Computed values

crystal & space group & system & functional & remark & result \\
\hline
MnIr3Pd & Imm2 & - & MACE-MPA-0 (machine-learned potential) & not the ground state & volume per atom 14.2 Å3/atom \\
TiNb3S4Se4 & P3m1, trigonal & pressurized to 6 GPa & rVV10 & - & density of states within about 0.4 eV of the Fermi energy 0.599 states/eV per atom; spin polarization near the Fermi level -1.87 %; largest atomic spin magnetic moment 0.238 μ_B \\
ordered KAlS1.5Te0.5 & C2, monoclinic & - & N12-SX & - & theoretical E_g^dir 4.362 eV \\
tin(II) oxide & I4/m, tetragonal & -2.4% (100) biaxial strain & r²SCAN+rVV10 & - & electron band mass 0.51 mₑ \\